Computed values

[LDA] Ra2ZrSnO6 (space group Fm-3m): formation energy = -3.06 eV per atom